PtK₂SeS in Pmmm, No. 47, -2.4% biaxial strain in the (001) plane by DFT-LDA → lowest zone-centre optic mode frequency (negative when imaginary) 39.09 1/cm
calcite-type magnesium carbonate by RPBE → lowest zone-centre optic mode frequency (negative when imaginary) 188.0 1/cm
Sb₂Te₃ (antimony telluride) in R-3m, No. 166, at 1 GPa by PET-MAD-S 1.6+D3(BJ) (machine-learned potential) → lowest zone-centre optic mode frequency (negative when imaginary) 53.53 1/cm
scandium indium aluminum nitride (Sc₃InAlN₅) in Cm, No. 8 by PET-OMAD-S (machine-learned potential) → lowest zone-centre optic mode frequency (negative when imaginary) 139.5 1/cm
TaNb3P4 in C2 by MACE-MPA-0 (machine-learned potential) → lowest zone-centre optic mode frequency (negative when imaginary) 102.8 1/cm
GeSi₅ in I-4m2, No. 119, -0.5% biaxial strain in the (110) plane by DFT (PBEsol) → lowest zone-centre optic mode frequency (negative when imaginary) 105.5 1/cm
MgIn₂O₄ (magnesium indium oxide) in Fd-3m, No. 227, on the lattice of CdIn2O4 by DFT-LDA → lowest zone-centre optic mode frequency (negative when imaginary) 85.70 1/cm
tantalum vanadium sulfide (TaVS₅) in C2/m, No. 12 by PET-MAD-S 1.6 (machine-learned potential) → lowest zone-centre optic mode frequency (negative when imaginary) -54.98 1/cm
LiGa₃ intermetallic in Pm-3m, No. 221, on the lattice of LiAl3 by DFT-LDA → lowest zone-centre optic mode frequency (negative when imaginary) 96.38 1/cm
WSO₆ in P4mm, No. 99 by DFT (PBEsol) → lowest zone-centre optic mode frequency (negative when imaginary) -164.1 1/cm, mean clamped-ion dielectric constant 5.365, mean long-wavelength refractive index 2.316
GeAl₂ in P-3m1, No. 164 by PET-MAD-S 1.6 (machine-learned potential) → lowest zone-centre optic mode frequency (negative when imaginary) 56.32 1/cm
CdCl₂ (cadmium chloride) in R-3m, No. 166, +1.5% uniaxial strain along [1-100], other dimensions held by PBE+D3(BJ) → lowest zone-centre optic mode frequency (negative when imaginary) 124.0 1/cm
YTaO₄ (yttrium tantalate) in Cmmm, No. 65 by SevenNet-0 (machine-learned potential) → lowest zone-centre optic mode frequency (negative when imaginary) -51.09 1/cm
AlBAs₂ in R3m, No. 160 by SevenNet-l3i5 (machine-learned potential) → lowest zone-centre optic mode frequency (negative when imaginary) 91.31 1/cm
TiGeO4 in Cmmm, +0.8% biaxial strain in the (001) plane by DFT (PBE) → lowest zone-centre optic mode frequency (negative when imaginary) 42.41 1/cm
Sr₂H₃I in P-3m1, No. 164, +1% uniaxial strain along [1-100] by DFT (PBE) → lowest zone-centre optic mode frequency (negative when imaginary) 65.86 1/cm, mean clamped-ion dielectric constant 4.535, mean long-wavelength refractive index 2.129
GaBaGeH in P3m1, No. 156, +4.5% biaxial strain in the (11-20) plane, other dimensions held by DFT (PBE) → lowest zone-centre optic mode frequency (negative when imaginary) 76.61 1/cm
CdZnTe2 in P-4m2, +1.2% biaxial strain in the (110) plane by DFT (PBEsol) → lowest zone-centre optic mode frequency (negative when imaginary) 42.31 1/cm
In₂AsP in P-4m2, No. 115, -2.4% biaxial strain in the (001) plane by DFT (r2SCAN) → lowest zone-centre optic mode frequency (negative when imaginary) 57.69 1/cm
calcium aluminum titanium oxide (CaAl₂TiO₆) in R32, No. 155 by rigid-ion Morse (force field) → lowest zone-centre optic mode frequency (negative when imaginary) -218.6 1/cm
GeC (germanium carbide) in R-3m, No. 166 by PET-OMAD-S (machine-learned potential) → lowest zone-centre optic mode frequency (negative when imaginary) 137.4 1/cm
gallium aluminum oxide (GaAlO₃) in R-3, No. 148, -0.8% biaxial strain in the (0001) plane by PET-MAD-S 1.6+D3(BJ) (machine-learned potential) → lowest zone-centre optic mode frequency (negative when imaginary) 187.7 1/cm
RhAgCd₄ intermetallic in I4/mmm, No. 139 by DFT (PBE) → lowest zone-centre optic mode frequency (negative when imaginary) 22.62 1/cm
CdSb₂TiS₆ in R3, No. 146 by SevenNet-l3i5 (machine-learned potential) → lowest zone-centre optic mode frequency (negative when imaginary) 37.23 1/cm
magnesium zinc sulfide (Mg₃ZnS₄) in P4/mmm, No. 123 by DFT-LDA → lowest zone-centre optic mode frequency (negative when imaginary) 32.14 1/cm, mean clamped-ion dielectric constant 6.628, mean long-wavelength refractive index 2.575
zinc blende copper(I) chloride in F-43m, No. 216, +2% uniaxial strain along [001], other dimensions held by RPBE → lowest zone-centre optic mode frequency (negative when imaginary) 87.54 1/cm
GeSi₂C₂Sn in P3m1, No. 156 by DFT (PBEsol) → lowest zone-centre optic mode frequency (negative when imaginary) 49.33 1/cm
gallium aluminum nitride (Ga₃AlN₄) in P-43m, No. 215 by vdW-DF → lowest zone-centre optic mode frequency (negative when imaginary) 181.6 1/cm
lead tungsten oxide (Pb₂WO₅) in Pnma, No. 62 by PET-OMat-S (machine-learned potential) → lowest zone-centre optic mode frequency (negative when imaginary) -95.56 1/cm
cadmium mercury sulfide (Cd₂HgS₃) in I-4m2, No. 119 by DFT (PBEsol) → lowest zone-centre optic mode frequency (negative when imaginary) 33.05 1/cm
strontium vanadium arsenide (SrVAs₂) in P2₁/c, No. 14 by PET-OMat-S (machine-learned potential) → lowest zone-centre optic mode frequency (negative when imaginary) 30.23 1/cm
mercury zinc selenide (HgZnSe₂) in R3m, No. 160 by Stillinger-Weber (force field) → lowest zone-centre optic mode frequency (negative when imaginary) 56.39 1/cm